Simulation summary

InSb (F-43m) at a substitutional Sc doping level of 4.5×10²⁰ cm⁻³ (In-site dopant fraction x = 3.12%), periodically arranged neutral impurities, cell dimensions from r2SCAN+rVV10 for the undoped crystal, no spin-orbit interaction by DFT-r2SCAN (remark: not checked against measurements) -> mean energy of the Sc d level in the conduction band (above the valence band edge) 1.43 eV, bottom of the Sc d level in the conduction band (above the valence band edge) 1.23 eV, top of the Sc d level in the conduction band (above the valence band edge) 1.85 eV, filling of the Sc d level in the conduction band 0.0 %, share on Sc of the Sc d level in the conduction band 45 %